Calculated properties

1. pyrochlore silver antimonate: r2SCAN lattice constant a 10.29 Å [experimental value: a = 10.32 Å (pyrochlore type, X-ray powder diffraction)]
2. ZrPtSe2Te2, sheet: PBE lattice constant a 3.878 Å, lattice constant b 6.457 Å, height between the outermost atoms 3.480 Å
3. cubic sodium selenoantimonate (space group I4̄3m), substitutional sulfur on the selenium site (SSe), 1/16 substitution: PBEsol lattice constant a 7.392 Å, mean distance from the doped site to its nearest neighbour 2.358 Å, change in volume per atom -0.598 %
4. LiCo₂ (space group P6₃/mmc), substitutional nickel on the cobalt site (NiCo) (site 1 of 2), 12.5% Ni doping: PBEsol lattice constant a 4.637 Å, lattice constant c 7.650 Å, mean distance from the doped site to its 6 nearest neighbours 2.368 Å, change in volume per atom -0.035 %